Computed values

InGaAl2O6 [Cm] (1 + 1 superlattice) was studied in optB86b-vdW (remark: doubtful: it includes the strain energy of another functional's geometry), where its E_f equals -2.53 eV/atom.
HfTiMo2CN3 [#156] ((1,1) superlattice) was studied in DFT-r2SCAN, where its theoretical E_g equals 0.00 eV.
As2FeGaO6 [#160] was studied in PBE+rVV10L+U (remark: not the ground state), where its magnetization M equals 0.50 μB per atom.
Within DFT-PBEsol, InGaAl2As3Sb [#1] ((1,1) superlattice) is found to have an average volume per atom of 25.5 Å³ per atom.
Within DFT-PBEsol, Co2NiIrAl4 [#123] ((2,2) superlattice) is found to have a density ρ of 8.245 g/cm^3, a mean nearest-neighbour distance of 2.486 angstrom, a lattice parameter along the a axis of 4.076 angstrom, a length of lattice vector c of 11.56 angstrom, an average distance from Ni to its 8 nearest neighbors of 2.470 angstrom and an average distance from Ir to its 8 nearest neighbors of 2.527 angstrom.
FeCo2BSn [#123] was studied in DFT-PBEsol, where its magnetization M equals 0.26 μB per atom.
Within revPBE, RuPtNi2Si4 [#6] is found to have an average volume per atom of 13.7 Å³ per atom.
vacancy-ordered double perovskite cesium hexabromostannate was studied in DFT-PBEsol (remark: doubtful), where its direction-averaged hole mass m_h (harmonic mean) equals 1.123 mₑ.